Simulation summary

germanium-doped GaSb (F-43m) with a dopant concentration of 2.7×10²⁰ atoms/cm³ (1.56% of the antimony replaced), periodically arranged neutral impurities, cell dimensions from r2SCAN+rVV10 for the undoped crystal, no spin-orbit interaction / r2SCAN (remark: not checked against measurements) / Fermi-surface band velocity as a fraction of the undoped band's, corrected for folding by the dopant superlattice: 0.99 / Bloch character of the unfolded band at the Fermi energy: 99 % / germanium admixture in the band at the Fermi energy: 1.3 % / host band weight on the substitution site before doping (at the Fermi surface): 1.2 %
Pb-doped β-Ga₂O₃ (C2/m, 1.67% of Ga sites substituted, 6.3×10²⁰ cm⁻³), periodically repeated neutral dopants, site with 6 O neighbors and point symmetry m, r2SCAN lattice constants of the pristine host, no SOC / LAK on r2SCAN geometries (remark: not checked against measurements; another form is close in energy, and other methods may prefer it) / v_doped/v_undoped (conduction band velocity, supercell folding corrected, at the filling level for one electron per dopant): 0.94 / spectral weight retained by the unfolded CB at the energy that one electron per dopant would fill it to: 84 % / Pb-projected weight of the conduction band at the EF expected for one electron per dopant: 3.0 % / replaced-atom character of the undoped conduction band at the energy corresponding to a filling of one electron per dopant: 0.9 %